Zn solute at the Σ19(331)[11̄0] STGB in fcc Cu, solute coverage of 0.9 nm⁻²
functional: RPBE
remark: the same calculation in r2SCAN missed its lab check
most negative segregation energy among the sites, from the most stable site in bulk Cu (negative = attractive): -0.06 eV